[PBEsol] SrZn2F6 in No. 162, uniaxial [1-100] strain of -1%: static dielectric constant = 7.9
[PBEsol] Nb2O5 in No. 12, uniaxial [001] strain of +3%: static dielectric constant = 28.6 [measured: unstrained Nb2O5 (amorphous): static permittivity = 40]
[r²SCAN+D3(BJ)-ATM] SrCa3S4 in No. 65: static dielectric constant = 10.7
[r2SCAN] HfThCl8 in I-4m2, +1.5% biaxial strain in the (110) plane, other dimensions held: static dielectric constant = 17.7
[r2SCAN] Cs2La2ZnCdSe6 in No. 38: static dielectric constant = 11.0
[r2SCAN] Be2CdZn2S5 in No. 160, lattice fixed to that of Be2CdZn2Se5: static dielectric constant = 11.7
[PBEsol] ZnSe in R3m (remark: doubtful): static dielectric constant = 10.2 [measured: ZnSe (F-43m): static permittivity = 9.2 (300 K)]
[r2SCAN] BaCa2S3 in No. 71: static dielectric constant = 15.2